Task: estimate the r2SCAN result for fluorite-type NbH₂.
Answer: density of states within about 0.4 eV of the Fermi level 0.342 states/eV per atom

Task: estimate the LAK result for Hf1 N3 V1 Zr1 in P3m1, No. 156 (remark: doubtful).
Answer: density of states within about 0.4 eV of the Fermi level 0.528 states/eV per atom

Task: estimate the PBEsol result for HfZrTi4N6 in C2/m.
Answer: density of states within about 0.4 eV of the Fermi level 0.399 states/eV per atom

Task: estimate the SCAN result for TaMoSe2Te2 in P3m1.
Answer: density of states within about 0.4 eV of the Fermi level 0.399 states/eV per atom